Q: What does detailed balance with unit sticking on r2SCAN+rVV10//rev-vdW-DF2 give for CH3OH(ads) on Si-terminated TiSi2(111), C54 phase (remark: the same calculation in rev-vdW-DF2 missed its lab check on binding energies)?
A: The log10 of the desorption rate constant in s⁻¹ at 200 °C is 11.1, the log10 of the desorption rate constant in s⁻¹ at 300 °C is 11.9 and the log10 of the desorption rate constant in s⁻¹ at 400 °C is 12.5.

Task: estimate the detailed balance with unit sticking on r2SCAN+rVV10//rev-vdW-DF2 result for CO on Al-terminated Al3Ta(110) (remark: the same calculation in rev-vdW-DF2 missed its lab check on binding energies).
Answer: log10 of the desorption rate constant in s⁻¹ at 200 °C 6.5, log10 of the desorption rate constant in s⁻¹ at 300 °C 8.1 and log10 of the desorption rate constant in s⁻¹ at 400 °C 9.2

Task: estimate the detailed balance with unit sticking on rev-vdW-DF2 result for NO on the Sc/Si-terminated ScSi(010) surface (c < a < b setting) (remark: this method missed its lab check on binding energies).
Answer: log10 of the desorption rate constant in s⁻¹ at 200 °C -20.0, log10 of the desorption rate constant in s⁻¹ at 300 °C -13.7 and log10 of the desorption rate constant in s⁻¹ at 400 °C -9.2

Q: What does detailed balance with unit sticking on r2SCAN+rVV10//rev-vdW-DF2 give for CH3CH(CH3)OH adsorbed on Al-terminated γ-TiAl(110) (remark: the same calculation in rev-vdW-DF2 missed its lab check on binding energies; the slab's lower magnetic state isn't used)?
A: The log10 of the desorption rate constant in s⁻¹ at 200 °C is 7.3, the log10 of the desorption rate constant in s⁻¹ at 300 °C is 8.8 and the log10 of the desorption rate constant in s⁻¹ at 400 °C is 9.9.

Q: What does detailed balance with unit sticking on RPBE//rev-vdW-DF2 give for the acetylacetonate species AlH2(acac) adsorbed on the (110) face of molybdenum (acac: acetylacetonate) (remark: the same calculation in rev-vdW-DF2 missed its lab check on binding energies; some starts fell apart, so it may be short-lived)?
A: The log10 of the desorption rate constant in s⁻¹ at 200 °C is 4.1, the log10 of the desorption rate constant in s⁻¹ at 300 °C is 6.8 and the log10 of the desorption rate constant in s⁻¹ at 400 °C is 8.6.

Q: What does detailed balance with unit sticking on RPBE//rev-vdW-DF2 give for PF3 on Si-terminated CoSi2(111) (remark: the same calculation in rev-vdW-DF2 missed its lab check on binding energies)?
A: The log10 of the desorption rate constant in s⁻¹ at 200 °C is 11.0, the log10 of the desorption rate constant in s⁻¹ at 300 °C is 12.0 and the log10 of the desorption rate constant in s⁻¹ at 400 °C is 12.7.

Q: What does detailed balance with unit sticking on optB88-vdW//rev-vdW-DF2 give for CH2NH on the Si-terminated PtSi(011) surface (axes b < a < c) (remark: the same calculation in rev-vdW-DF2 missed its lab check on binding energies)?
A: The log10 of the desorption rate constant in s⁻¹ at 200 °C is -3.1, the log10 of the desorption rate constant in s⁻¹ at 300 °C is 0.4 and the log10 of the desorption rate constant in s⁻¹ at 400 °C is 2.8.

Task: estimate the detailed balance with unit sticking on rev-vdW-DF2 result for HCN on Co(0001) (remark: this method missed its lab check on binding energies).
Answer: log10 of the desorption rate constant in s⁻¹ at 200 °C -3.1, log10 of the desorption rate constant in s⁻¹ at 300 °C 0.4 and log10 of the desorption rate constant in s⁻¹ at 400 °C 2.8

Task: estimate the detailed balance with unit sticking on RPBE//rev-vdW-DF2 result for SiH2I2 adsorbed on Ni-terminated δ-Ni2Si(100) (axes b < a < c) (remark: the same calculation in rev-vdW-DF2 missed its lab check on binding energies; an adsorbate has partly split; some starts fell apart, so it may be short-lived).
Answer: log10 of the desorption rate constant in s⁻¹ at 200 °C 3.7, log10 of the desorption rate constant in s⁻¹ at 300 °C 6.0 and log10 of the desorption rate constant in s⁻¹ at 400 °C 7.7

Q: What does detailed balance with unit sticking on r2SCAN+rVV10//rev-vdW-DF2 give for SiHBr3 bound to the silicon-terminated (10-11) face of hexagonal-phase MoSi2 (remark: the same calculation in rev-vdW-DF2 missed its lab check on binding energies)?
A: The log10 of the desorption rate constant in s⁻¹ at 200 °C is 11.9, the log10 of the desorption rate constant in s⁻¹ at 300 °C is 12.6 and the log10 of the desorption rate constant in s⁻¹ at 400 °C is 13.1.

Task: estimate the detailed balance with unit sticking on r2SCAN+rVV10//rev-vdW-DF2 result for MoBr4 on Si-terminated Mo3Si(110) (remark: the same calculation in rev-vdW-DF2 missed its lab check on binding energies).
Answer: log10 of the desorption rate constant in s⁻¹ at 200 °C -16.0, log10 of the desorption rate constant in s⁻¹ at 300 °C -10.0 and log10 of the desorption rate constant in s⁻¹ at 400 °C -5.8

Task: estimate the detailed balance with unit sticking on RPBE//rev-vdW-DF2 result for O2 adsorbed on Si-terminated ZrSi2(021) (axes c < a < b) (remark: the same calculation in rev-vdW-DF2 missed its lab check on binding energies; some starts fell apart, so it may be short-lived).
Answer: log10 of the desorption rate constant in s⁻¹ at 200 °C -6.6, log10 of the desorption rate constant in s⁻¹ at 300 °C -2.6 and log10 of the desorption rate constant in s⁻¹ at 400 °C 0.1

Q: What does detailed balance with unit sticking on RPBE//rev-vdW-DF2 give for Al(N(CH3)2)2I adsorbed on Al-terminated θ-CuAl2(001) (remark: the same calculation in rev-vdW-DF2 missed its lab check on binding energies)?
A: The log10 of the desorption rate constant in s⁻¹ at 200 °C is 7.1, the log10 of the desorption rate constant in s⁻¹ at 300 °C is 9.4 and the log10 of the desorption rate constant in s⁻¹ at 400 °C is 10.9.

Task: estimate the detailed balance with unit sticking on optB88-vdW//rev-vdW-DF2 result for CH3NHCHCH2 adsorbed on Rh(111) (remark: the same calculation in rev-vdW-DF2 missed its lab check on binding energies).
Answer: log10 of the desorption rate constant in s⁻¹ at 200 °C -1.8, log10 of the desorption rate constant in s⁻¹ at 300 °C 1.7 and log10 of the desorption rate constant in s⁻¹ at 400 °C 4.1

Q: What does detailed balance with unit sticking on optB88-vdW//rev-vdW-DF2 give for CH3CH2I on Ni(111) (remark: the same calculation in rev-vdW-DF2 missed its lab check on binding energies)?
A: The log10 of the desorption rate constant in s⁻¹ at 200 °C is 4.8, the log10 of the desorption rate constant in s⁻¹ at 300 °C is 6.7 and the log10 of the desorption rate constant in s⁻¹ at 400 °C is 8.0.

Task: estimate the detailed balance with unit sticking on RPBE//rev-vdW-DF2 result for WO2Br adsorbed on W(110) (remark: the same calculation in rev-vdW-DF2 missed its lab check on binding energies).
Answer: log10 of the desorption rate constant in s⁻¹ at 200 °C -22.4, log10 of the desorption rate constant in s⁻¹ at 300 °C -15.2 and log10 of the desorption rate constant in s⁻¹ at 400 °C -10.2

Q: What does detailed balance with unit sticking on rev-vdW-DF2 give for RuO4 on Ru(10-15) (remark: this method missed its lab check on binding energies)?
A: The log10 of the desorption rate constant in s⁻¹ at 200 °C is -52.1, the log10 of the desorption rate constant in s⁻¹ at 300 °C is -40.0 and the log10 of the desorption rate constant in s⁻¹ at 400 °C is -31.6.

Q: What does detailed balance with unit sticking on rev-vdW-DF2 give for SiH3N(CH3)2 on the Co/Si-terminated (100) surface of CoSi (remark: this method missed its lab check on binding energies; some starts fell apart, so it may be short-lived)?
A: The log10 of the desorption rate constant in s⁻¹ at 200 °C is -2.8, the log10 of the desorption rate constant in s⁻¹ at 300 °C is 0.9 and the log10 of the desorption rate constant in s⁻¹ at 400 °C is 3.4.

Task: estimate the detailed balance with unit sticking on r2SCAN+rVV10//rev-vdW-DF2 result for Al(C2H5)2Cp adsorbed on Al/Co-terminated CoAl(110) (remark: the same calculation in rev-vdW-DF2 missed its lab check on binding energies; the slab's lower magnetic state isn't used).
Answer: log10 of the desorption rate constant in s⁻¹ at 200 °C -17.4, log10 of the desorption rate constant in s⁻¹ at 300 °C -10.8 and log10 of the desorption rate constant in s⁻¹ at 400 °C -6.1

Task: estimate the detailed balance with unit sticking on optB88-vdW//rev-vdW-DF2 result for NbF5 adsorbed on Si-terminated NbSi2(10-12) (remark: the same calculation in rev-vdW-DF2 missed its lab check on binding energies).
Answer: log10 of the desorption rate constant in s⁻¹ at 200 °C 9.8, log10 of the desorption rate constant in s⁻¹ at 300 °C 11.1 and log10 of the desorption rate constant in s⁻¹ at 400 °C 12.0

Q: What does detailed balance with unit sticking on r2SCAN+rVV10//rev-vdW-DF2 give for CH3N(CH3)CH2CHCH2 adsorbed on Ni/Si-terminated NiSi(111) (remark: the same calculation in rev-vdW-DF2 missed its lab check on binding energies)?
A: The log10 of the desorption rate constant in s⁻¹ at 200 °C is -7.9, the log10 of the desorption rate constant in s⁻¹ at 300 °C is -3.0 and the log10 of the desorption rate constant in s⁻¹ at 400 °C is 0.4.

Task: estimate the detailed balance with unit sticking on r2SCAN+rVV10//rev-vdW-DF2 result for (CH3)3CNH2 on Ir(111) (remark: the same calculation in rev-vdW-DF2 missed its lab check on binding energies).
Answer: log10 of the desorption rate constant in s⁻¹ at 200 °C -1.1, log10 of the desorption rate constant in s⁻¹ at 300 °C 2.1 and log10 of the desorption rate constant in s⁻¹ at 400 °C 4.4

Q: What does detailed balance with unit sticking on r2SCAN+rVV10//rev-vdW-DF2 give for chd adsorbed on Si-terminated tetragonal WSi2(112) (chd: 1,3-cyclohexadiene) (remark: the same calculation in rev-vdW-DF2 missed its lab check on binding energies)?
A: The log10 of the desorption rate constant in s⁻¹ at 200 °C is -5.4, the log10 of the desorption rate constant in s⁻¹ at 300 °C is -1.3 and the log10 of the desorption rate constant in s⁻¹ at 400 °C is 1.6.

Q: What does detailed balance with unit sticking on RPBE//rev-vdW-DF2 give for AlH(CH3)Cl on Al-terminated Al3Ti(110) (remark: the same calculation in rev-vdW-DF2 missed its lab check on binding energies; some starts fell apart, so it may be short-lived)?
A: The log10 of the desorption rate constant in s⁻¹ at 200 °C is 6.1, the log10 of the desorption rate constant in s⁻¹ at 300 °C is 8.1 and the log10 of the desorption rate constant in s⁻¹ at 400 °C is 9.4.

Q: What does detailed balance with unit sticking on rev-vdW-DF2 give for cyclo[CH2CH2CH2CH2CHCH] adsorbed on Al-terminated RuAl(100) (remark: this method missed its lab check on binding energies)?
A: The log10 of the desorption rate constant in s⁻¹ at 200 °C is 8.6, the log10 of the desorption rate constant in s⁻¹ at 300 °C is 10.1 and the log10 of the desorption rate constant in s⁻¹ at 400 °C is 11.2.

Q: What does detailed balance with unit sticking on rev-vdW-DF2 give for SiCl3F on Si-terminated TaSi2(10-12) (remark: this method missed its lab check on binding energies)?
A: The log10 of the desorption rate constant in s⁻¹ at 200 °C is 12.5, the log10 of the desorption rate constant in s⁻¹ at 300 °C is 13.0 and the log10 of the desorption rate constant in s⁻¹ at 400 °C is 13.4.

Q: What does detailed balance with unit sticking on optB88-vdW//rev-vdW-DF2 give for Al(CH3CH(CH2)CH3)2F adsorbed on Al/Ni-terminated NiAl(110) (remark: the same calculation in rev-vdW-DF2 missed its lab check on binding energies)?
A: The log10 of the desorption rate constant in s⁻¹ at 200 °C is -0.9, the log10 of the desorption rate constant in s⁻¹ at 300 °C is 2.5 and the log10 of the desorption rate constant in s⁻¹ at 400 °C is 4.8.

Q: What does detailed balance with unit sticking on optB88-vdW//rev-vdW-DF2 give for Al(CH3CH(CH2)CH3)2Cp adsorbed on Al/Rh-terminated RhAl(110) (remark: the same calculation in rev-vdW-DF2 missed its lab check on binding energies; some starts fell apart, so it may be short-lived)?
A: The log10 of the desorption rate constant in s⁻¹ at 200 °C is -6.4, the log10 of the desorption rate constant in s⁻¹ at 300 °C is -1.7 and the log10 of the desorption rate constant in s⁻¹ at 400 °C is 1.5.

Q: What does detailed balance with unit sticking on optB88-vdW//rev-vdW-DF2 give for atomic Cl adsorbed on Si-terminated HfSi(210) (axes b < c < a) (remark: the same calculation in rev-vdW-DF2 missed its lab check on binding energies)?
A: The log10 of the desorption rate constant in s⁻¹ at 200 °C is -28.9, the log10 of the desorption rate constant in s⁻¹ at 300 °C is -21.4 and the log10 of the desorption rate constant in s⁻¹ at 400 °C is -16.2.

Task: estimate the detailed balance with unit sticking on RPBE//rev-vdW-DF2 result for CH3 on the Si/Ti-terminated (0001) surface of Ti5Si3 (remark: the same calculation in rev-vdW-DF2 missed its lab check on binding energies; its magnetic state may differ from rev-vdW-DF2's; the program warned about an electronic state).
Answer: log10 of the desorption rate constant in s⁻¹ at 200 °C -8.7, log10 of the desorption rate constant in s⁻¹ at 300 °C -4.2 and log10 of the desorption rate constant in s⁻¹ at 400 °C -1.1

Q: What does detailed balance with unit sticking on r2SCAN+rVV10//rev-vdW-DF2 give for SiBr3Cl/TiSi(210) (Si termination, lattice parameters b < c < a) (remark: the same calculation in rev-vdW-DF2 missed its lab check on binding energies)?
A: The log10 of the desorption rate constant in s⁻¹ at 200 °C is 9.7, the log10 of the desorption rate constant in s⁻¹ at 300 °C is 10.9 and the log10 of the desorption rate constant in s⁻¹ at 400 °C is 11.7.

Q: What does detailed balance with unit sticking on RPBE//rev-vdW-DF2 give for Cl atom adsorbed on the Cu(111) surface (remark: the same calculation in rev-vdW-DF2 missed its lab check on binding energies)?
A: The log10 of the desorption rate constant in s⁻¹ at 200 °C is -15.4, the log10 of the desorption rate constant in s⁻¹ at 300 °C is -10.3 and the log10 of the desorption rate constant in s⁻¹ at 400 °C is -6.7.